At the Boltzmann equation in r2SCAN+U level, Be2CrCuO4 (No. 164) (temperature: 300) shows a mean relative phonon linewidth at 300 K (BTE, r2SCAN+U) of 0.34 % and a wave-like tunneling fraction of the lattice thermal conductivity at 300 K from the Boltzmann transport equation with r2SCAN+U of 0.25 %.